First-principles data

We ran DFT (r2SCAN) on TiY4N4 (I4/m) (remark: the magnetic order is undecided) and found that its largest atomic moment is 0.28 μB, its magnetisation is 0.00 T, its size of the spin polarisation at Fermi level is 0.00 % and its lead of parallel spins over the best other order is -2 meV per magnetic atom.
We ran r2SCAN+U on Mo4Gd4O11 (Pbam) and found that its largest atomic moment is 6.86 μB and its magnetisation is 0.00 T.